Calculated properties

According to HSEsol, Li₃AgI₄ (#215) has a theoretical energy band gap of 4.19 eV.